First-principles data

[PBEsol] Cl_O in an amorphous-SiO2 stack between Ru(0001) electrodes carrying 1.1×10¹⁴ additional O per cm², d = 2.1 Å from the electrode's outermost plane, interface 1, 1 Ru + 1 Si coordination, 10.5×10¹³ cm^-2 (remark: one site in one model; the defect moves or rebonds away from this site; not checked against measurements): E_f(EF,electrode) relative to molecular Cl2 and molecular O2 = 0.96 eV
[HSE06] W(110)/m-HfO2(010)/W(110) stack with an interstitial H, located in the electrode at a distance of 3.8 Å from interface #1, areal concentration 9.4×10¹³ cm⁻² (remark: one site in one model; not checked against measurements): defect formation energy, EF set by the metal electrode, μ from the total energy of the H2 molecule = 0.78 eV
[r²SCAN] TaN(001)/m-HfO2(001)/TaN(001) stack with an interstitial H, 7.5×10¹³ defects/cm² in monoclinic HfO2, 8.6 Å from the electrode's outermost atomic layer at interface 1 (remark: one site in one model; only one void was searched; not checked against measurements): defect formation energy, EF set by the metal electrode, μ from the total energy of the H2 molecule = 0.12 eV
[r²SCAN] O_i in a TiN(001)/a-ZrO2/TiN(001) stack with 5.2 extra O atoms/nm², located in the electrode at a distance of 2.3 Å from interface #1, areal concentration 8.6×10¹³ cm⁻² (remark: one site in one model; the defect moves or rebonds away from this site; includes a wider rearrangement of the stack; not checked against measurements): defect formation energy, EF set by the metal electrode, μ from the total energy of the O2 molecule = -0.20 eV